{"formula": "antipolar o-HfO2 (210) film (Pbca, freestanding, 5 cation layers thick)", "case": "pristine surface, indexed using lattice parameters 10.0, 5.2 and 5.0 Å", "xc": "one-shot HSE06 on r²SCAN+rVV10 orbitals and geometries", "remark": "not checked against measurements; the k-mesh can miss a band edge", "E_vac − E_CBM(bulk) at the surface with the higher vacuum level [eV]": 1.07, "depth of the bulk conduction band minimum below vacuum on the lower-vacuum-level side [eV]": 0.98}
{"formula": "Pca2_1 Hf0.5Zr0.5O2 (101) slab in vacuum (8 cation layers)", "case": "clean slab, biaxial strain of +1.5%, polar axis along c, alternating Hf/Zr layers", "xc": "r²SCAN+rVV10", "remark": "not checked against measurements; it may have no barrier to the lower form; only metastable; the k-mesh can miss a band edge", "bulk-referenced electron affinity (positive polarization face) [eV]": 1.25, "electron affinity (EA) based on the bulk conduction band edge, on the face with negative polarisation charge [eV]": 2.89}
{"formula": "a free-standing (-101) film of 5 cation layers cut from monoclinic (P21/c) ZrO2", "case": "bare", "xc": "r²SCAN+rVV10", "remark": "not checked against measurements; the k-mesh can miss a band edge", "electron affinity from the bulk CBM, averaged over both surfaces [eV]": 2.78}